1. sinoite (Si2N2O), C–N complex (C_N–N_O), charge +2, atom: Si with 3 N at 1.65 to 1.76 Å and 1 C at 1.80 Å, 1.8 Å from the defect: HSE06 ΔSCF on r²SCAN geometries (remark: such values missed their lab check; the frozen core may make Si's shifts 10 to 20% too large) core-level Si 2p binding-energy shift (relative to the perfect crystal) 1.18 eV
2. Si3N4/Al0.25Ga0.75N stack with interfaces on the polar Al0.25Ga0.75N faces, Si atom (bonded to 3 N at 1.71 to 1.77 Å and 1 Se at 2.29 Å; bonded to the added Se; 2.1 Å into the amorphous Si3N4 from the interface at the metal face (0001) of Al0.25Ga0.75N) at an N dangling bond (backed by two Si and one Al) with Se in place of the N (charge +1; spin moment 1 μB; 1.4 Å into the amorphous Si3N4 from the interface at the metal face (0001) of Al0.25Ga0.75N) in a stack: r²SCAN ΔSCF on HSE06 geometries (remark: atoms' shifts narrowly missed their lab check; one small model of the interface; the mean of any spin-split line; its carriers may lie in a trap of the stack's own; the frozen core made Si's shifts 12% too large in test molecules) core-level Si 2p binding-energy shift (relative to the mean line inside the amorphous Si3N4 without the defect) 0.08 eV
3. SiO2/4H-SiC structure with polar interfaces, Si atom (bonded to 3 C at 1.90 to 1.95 Å and 1 Si at 2.51 Å; 1.9 Å from the defect's centre; 3.2 Å into the 4H-SiC from the interface at the Si face (0001) of 4H-SiC) at a C vacancy (charge -2; 1.3 Å into the 4H-SiC from the interface at the Si face (0001) of 4H-SiC) in a stack: PBEsol ΔSCF on HSE06 geometries (remark: atoms' shifts narrowly missed their lab check; one small model of the interface; the frozen core made Si's shifts 12% too large in test molecules) core-level Si 2p binding-energy shift (relative to the same atom without the defect) -1.76 eV, initial-state part of the Si 2p shift (relative to the same atom without the defect) -1.46 eV, final-state (screening) part of the Si 2p shift (relative to the same atom without the defect) -0.30 eV
4. amorphous HfO2 on amorphous SiO2, Si atom (bonded to 4 O at 1.59 to 1.71 Å; 3.8 Å from the defect's centre; 0.9 Å into the amorphous SiO2 from the interface) at interstitial O (charge 0; 0.7 Å into the amorphous SiO2 from the interface) in a stack: r²SCAN ΔSCF on HSE06 geometries (remark: atoms' shifts narrowly missed their lab check; one small model of the interface; includes a wider rearrangement of the stack; atoms move off their sites; the frozen core made Si's shifts 12% too large in test molecules) core-level Si 2p binding-energy shift (relative to the mean line inside the amorphous SiO2 without the defect) -0.50 eV
5. SiO2 on Si(110), Si atom (bonded to 3 Si at 2.33 to 2.36 Å; 2.2 Å from the defect's centre; 2.9 Å into the Si from the interface) at a Si vacancy (charge -1; spin moment 1 μB; 2.9 Å into the Si from the interface) in a stack: PBEsol ΔSCF on HSE06 geometries (remark: atoms' shifts narrowly missed their lab check; one small model of the interface; the mean of any spin-split line; the frozen core made Si's shifts 12% too large in test molecules) core-level Si 2p binding-energy shift (relative to the mean line inside the Si without the defect) -0.93 eV
6. Si3N4 on Si(001), Si atom (bonded to 1 H at 1.48 Å, 2 N at 1.73 to 1.75 Å and 1 Si at 2.41 Å; bonded to the added H; 0.2 Å into the amorphous Si3N4 from the interface) at interstitial H (charge -1; 0.8 Å into the Si from the interface) in a stack: PBEsol ΔSCF on HSE06 geometries (remark: atoms' shifts narrowly missed their lab check; one small model of the interface; the frozen core made Si's shifts 12% too large in test molecules) core-level Si 2p binding-energy shift (relative to the same atom without the defect) -1.15 eV, initial-state part of the Si 2p shift (relative to the same atom without the defect) -1.16 eV, final-state (screening) part of the Si 2p shift (relative to the same atom without the defect) 0.01 eV
7. HfO2/SiO2/Si0.75Ge0.25(001) (channel strained to Si), Si atom (bonded to 3 Si at 2.31 to 2.33 Å and 1 Ge at 2.37 Å; 4.0 Å from the defect's centre; 6.0 Å into the Si0.75Ge0.25 from the Si0.75Ge0.25/SiO2 interface at the channel's upper face) at C on Si's site with added H (charge 0; spin moment 1 μB; 3.1 Å into the Si0.75Ge0.25 from the Si0.75Ge0.25/SiO2 interface at the channel's upper face) in a stack: HSE06 ΔSCF (remark: atoms' shifts narrowly missed their lab check; one small model of the interface; the alloy is an ordered stand-in; the mean of any spin-split line; the frozen core made Si's shifts 12% too large in test molecules) core-level Si 2p binding-energy shift (relative to the same atom without the defect) -0.08 eV
8. sandwich of non-crystalline SiO2 between TiN(001) slabs (oxygen content raised by 1.7 atoms per nm²), Si atom (bonded to 3 O at 1.62 to 1.68 Å and 1 Si at 2.46 Å; 1.4 Å from the defect's centre; 3.5 Å into the amorphous SiO2 from the electrode's outer plane) at an O vacancy (3.9 Å into the amorphous SiO2 from the electrode's outer plane) in a stack: LAK ΔSCF on r²SCAN geometries (remark: atoms' shifts narrowly missed their lab check; one small model of the interface; the shift's zero is unsure by a few tenths of an eV; the frozen core made Si's shifts 12% too large in test molecules) core-level Si 2p binding-energy shift (relative to the mean line 3 to 5.5 Å from the metal in the amorphous SiO2 without the defect) -1.27 eV
9. HfO2 on (001)-oriented Si, Si atom (bonded to 1 B at 2.04 Å and 3 Si at 2.35 to 2.37 Å; bonded to the added B; 1.8 Å into the Si from the interface) at a Si dangling bond (backed by two Si and one O) with B in place of the Si (charge 0; 1.1 Å into the Si from the interface) in a stack: PBEsol ΔSCF on HSE06 geometries (remark: atoms' shifts narrowly missed their lab check; one small model of the interface; the frozen core made Si's shifts 12% too large in test molecules) core-level Si 2p binding-energy shift (relative to the same atom without the defect) -0.03 eV, initial-state part of the Si 2p shift (relative to the same atom without the defect) -0.04 eV, final-state (screening) part of the Si 2p shift (relative to the same atom without the defect) 0.01 eV
10. Hf0.5Zr0.5O2/SiO2 on Si(001), Si atom (bonded to 4 O at 1.60 to 1.70 Å; 2.3 Å from the defect's centre; 2.4 Å into the amorphous SiO2 from the Si/SiO2 interface at the channel's lower face) at interstitial H (charge +1; 2.8 Å into the amorphous SiO2 from the SiO2/Hf0.5Zr0.5O2 interface nearest the channel's lower face) in a stack: HSE06 ΔSCF (remark: atoms' shifts narrowly missed their lab check; one small model of the interface; the frozen core made Si's shifts 12% too large in test molecules; includes this model's interface dipole) core-level Si 2p binding-energy shift (relative to the mean line inside the Si without the defect) 3.79 eV
11. Si(001)/SiO2/HfO2 stack, Si atom (bonded to 4 O at 1.60 to 1.63 Å; bonded to the added O; 1.7 Å into the amorphous SiO2 from the SiO2/HfO2 interface nearest the channel's upper face) at interstitial O (charge -2; 3.1 Å into the amorphous SiO2 from the SiO2/HfO2 interface nearest the channel's upper face) in a stack: HSE06 ΔSCF (remark: atoms' shifts narrowly missed their lab check; one small model of the interface; includes a wider rearrangement of the stack; atoms move off their sites; the frozen core made Si's shifts 12% too large in test molecules) core-level Si 2p binding-energy shift (relative to the same atom without the defect) -0.63 eV
12. baddeleyite-type HfO2, Si–Cu complex (Si_Hf–Cu_i), charge +3, atom: Si with 5 O at 1.65 to 1.86 Å and 1 Cu at 2.55 Å, part of the defect: PBEsol ΔSCF on r²SCAN geometries (remark: such values missed their lab check; the frozen core may make Si's shifts 10 to 20% too large) core-level Si 2p binding-energy shift (relative to Si on Hf's site at charge 0) 0.84 eV